compound; system; theory; remark; result
amorphous InGaZnO4 (a-InGaZnO4); "Ga atom (bonded to 4 O; 2.27 Å from the defect) at interstitial H (charge -1; as a hydroxyl; nearest metals Ga at 2.3 Å, Ga at 2.4 Å, Ga at 2.7 Å, Zn at 2.7 Å and Zn at 2.7 Å)"; DFT-r2SCAN; "such values missed their lab check; a learned potential made the glass; the structure isn't a minimum in HSE06; it may ionize in a larger cell; metals trap two of the electrons, and in HSE06 such forms are almost never as stable as charge +1; includes a lasting rearrangement of the glass"; "quadrupole coupling C_Q of ⁷¹Ga -10.8 MHz; field-gradient asymmetry η 0.60"
α-cristobalite SiO2(101) terminated by 4.9 non-geminal single silanol groups per nm²; "reaction O-SiH(NMe2)2* + O3 → O-SiH(NMe2)(NMeCH2-OOOH)* (oxidant's insertion; following O-H* + SiH(NMe2)3 → O-SiH(NMe2)2* + HNMe2; the grafted Si is bonded to one O of the surface), A = 1.63 nm² per surface cell"; rev-vdW-DF2//r2SCAN+rVV10; "not checked against measurements; an electron probably moves on adsorption; the surface has already gained unpaired spins"; adsorption energy before reaction (negative if bound) -0.49 eV